First-principles data

compound & space group & system & method & result \\
\hline
Ga₃AlSb₄ & P-43m, cubic & Mössbauer signal from 121Sb nuclei & r2SCAN+rVV10 & isomer shift (IS) at the Sb site relative to InSb 0.92 mm/s; antimony nuclear quadrupole coupling e²Qq 2.82 mm/s; principal component of the electric field gradient at the antimony site -6.44 ×10²¹ V/m²; η of the EFG at Sb 0.00 \\
YbPdF₆ & R-3, rhombohedral & - & r²SCAN & number of electrons in occupied 2p states per F atom 5.5; F 2p-band center vs. VBM (occupied states) -4.09 eV \\
Na3BaSr2BiSb2 & Amm2 & - & r2SCAN+rVV10 & mean Bader atomic volume of sodium 10.7 Å3; mean Bader atomic volume of barium 31.6 Å3; mean Bader atomic volume of strontium 23.4 Å3; mean Bader atomic volume of bismuth 67.4 Å3; mean Bader atomic volume of antimony 59.7 Å3 \\
C₅H₅AgN₂O₂ & P2₁/c, monoclinic & - & r2SCAN+rVV10 shifted to the HSE06 gap & energy at which direct absorption first reaches 1 per micrometre 5.29 eV; computed excess of the optical onset over the energy gap 0.22 eV; energy at which direct absorption first reaches 10 per micrometre 5.74 eV; α_dir(589 nm) 0.00 per μm; photovoltaic efficiency limit of a 0.5 μm film from direct optical transitions 0.0 % \\
Y₂S₂BrCl & Pmm2, orthorhombic & - & r2SCAN+rVV10 & mean Bader atomic volume of yttrium 14.5 Å3; mean Bader atomic volume of sulfur 31.9 Å3; mean Bader atomic volume of bromine 39.3 Å3; mean Bader atomic volume of chlorine 33.5 Å3 \\
TiGeSi & Cmcm, orthorhombic & - & r²SCAN & avg. Im ε_inter for λ from 800 to 2500 nm 27 \\
ScNbS4 & C2/m & - & r2SCAN+rVV10 & principal component of the electric field gradient at the scandium site 1.34 ×10²¹ V/m²; η of the EFG at Sc 0.75; absolute value of eQV_zz/h at the scandium nucleus 7.14 MHz; highest nuclear quadrupole resonance frequency of scandium 1.44 MHz; principal component of the electric field gradient at the niobium site -6.94 ×10²¹ V/m²; η of the EFG at Nb 0.56 \\
Fe₄Si & I4/m, tetragonal & - & r²SCAN & real permittivity ε′ at 633 nm -3.2; dielectric loss factor ε″ at 633 nm wavelength 17 \\